DFT results

* 4H-SiC in P63mc, Fe on Si's site, 4H polytype, hexagonal (h) Si site, charge -1, 5 unpaired electrons, no free-carrier scattering, 1e20 defects/cm³: PBEsol (partly with r²SCAN force constants) + T-matrix and Boltzmann transport (remark: the same calculation in r2SCAN missed its lab check on dopants that give free carriers; the defect's scattering is probably a little low; leaves out scattering by the defect's spin or reorientation) lattice thermal conductivity at 300 K (perpendicular to c) 225 W/(m K), lattice thermal conductivity at 300 K (along c) 201 W/(m K)